r2SCAN on r2SCAN+rVV10 geometries run on Mo(110), with half a layer of O in threefold hollows (2×1), C atom (in CH3In; bonded to 3 H and In) of reacted InMe3 (split into CH3In (on Mo) and 2 × CH3 (on Mo)), coverage 0.89 per nm² (remark: other products may be lower) finished: ground-state partial charge on C from Bader analysis = -0.42 e, final-state Bader charge of C, including the core-hole charge = -1.20 e, adsorbate's uptake of Bader electrons in response to core ionisation (overstates the charge transfer) = 0.74
r2SCAN run on (1̄01) twin boundary of monoclinic ZrO₂ finished: shortest O-O distance = 2.51 angstrom, shortest oxygen-zirconium distance = 2.05 angstrom, shortest Zr-Zr distance = 3.32 angstrom
rev-vdW-DF2 run on Al3Ta (I4/mmm), (103) surface, outer planes as cut: Al/Ta/Al/Al at depths of 0.0/0.6/1.1/1.7 Å, axes: 3.8 × 3.8 × 8.6 Å (remark: not checked against measurements) finished: E_vac − E_F = 4.54 eV [lab value: Al3Ta (phase not stated): work function = 3 eV (1500 K, approximate)]
rev-vdW-DF2 run on gaseous Ta4Cl16F4, from the crystal with space group I-4, 1 formula unit per primitive cell finished: dipole moment μ = 0.03 D, lowest vibrational frequency in the harmonic approximation = 14 cm⁻¹, average length of the Ta–Cl bonds = 2.292 angstrom, average length of the Ta–F bonds = 2.092 angstrom
r2SCAN run on self-trapped holes (a peroxide at charge +2) in amorphous In-Ga-Zn oxide (In:Ga:Zn = 2:1:1), on atoms within a few Å of an O site at the top of the valence band, originally bonded to Ga at 1.84 Å, Zn at 1.87 Å, Zn at 1.89 Å, Fermi level at the conduction band minimum, against the perfect film (remark: a learned potential made the glass; not checked against measurements, and a related check on crystals missed; a single hole may be bound too weakly; one site in one model; the holes would rather be in the valence band) finished: E_form, charge state +1 = 1.07 eV
r2SCAN+rVV10//rev-vdW-DF2 run on Ru(CO)₂(acac) adsorbed on the (0001) facet of Ru, acac: acetylacetonate (remark: the same calculation in rev-vdW-DF2 missed its lab check) finished: energy of formation from Ru(s), CH₄(g), H₂O(g) and H₂(g) = 6.92 eV
HSE06 run on β-Si3N4 (P63/m), Ge on Si's site next to O on N's site, charge 0, spin 1/2, on the N site with 3 Si at a mean 1.73 Å, about Cs symmetry, nucleus: N with 3 Si at 1.74 Å, 3.76 Å from the atom with the most spin (remark: this charge is never the stable one) finished: isotropic ¹⁴N hfcc = 1.35 MHz, ¹⁴N anisotropic hyperfine constant b (A∥ = a + 2b) = 0.70 MHz, quadrupolar coupling constant C_Q for nitrogen-14 = -2.39 MHz, electric field gradient asymmetry parameter = 0.06, N↑ − N↓ in the atom's Voronoi cell = 0.021 electrons, PAW-sphere s spin population of the atom = 0.001 electrons
ωB97M-V//ωB97X-D3(BJ) run on gas-phase dissociative electron attachment e⁻ + InH3(OMe2) → InH3⁻ + Me2O (remark: not checked against measurements) finished: thermochemical threshold E_th(0 K) = 0.06 eV